MgCd2HgTe4 (space group No. 156) | GGA-PBEsol | C13: 26.87 GPa | C33: 66.51 GPa | C44: 10.78 GPa | Voigt-Reuss-Hill Poisson ratio ν_VRH: 0.353 | longitudinal sound speed in the polycrystalline material: 3.126 km s⁻¹ | polycrystalline transverse sound velocity: 1.489 km s⁻¹
Lu2PdAg (space group P4/mmm) | GGA-PBEsol | C13: 80.10 GPa | C33: 123.1 GPa | C44: 42.39 GPa | Voigt-Reuss-Hill Poisson ratio ν_VRH: 0.342 | longitudinal sound speed in the polycrystalline material: 3.519 km s⁻¹ | polycrystalline transverse sound velocity: 1.724 km s⁻¹
Mg2ZrIn (space group P4/mmm) | SOGGA11 | C13: 30.01 GPa | C33: 98.78 GPa | C44: 45.85 GPa | Voigt-Reuss-Hill Poisson ratio ν_VRH: 0.222 | longitudinal sound speed in the polycrystalline material: 4.854 km s⁻¹ | polycrystalline transverse sound velocity: 2.902 km s⁻¹
RbLi2ScAs2 (space group P-3m1) | SG4 | C13: 18.34 GPa | C33: 49.96 GPa | C44: 17.82 GPa | Voigt-Reuss-Hill Poisson ratio ν_VRH: 0.222 | longitudinal sound speed in the polycrystalline material: 4.273 km s⁻¹ | polycrystalline transverse sound velocity: 2.554 km s⁻¹